[DFT (LDA)] Al3BN2P2 (No. 156): density of states within about 0.4 eV of the Fermi level = 0.072 states/eV per atom